Calculated properties

When SrAs2O6 [P-31m] is calculated with r2SCAN meta-GGA, the calculated density is 4.93 g/cm3, the signed distance to the hull of all other phases (positive above) is -93 meV atom⁻¹ and the cohesive energy per atom is 4.66 eV/atom.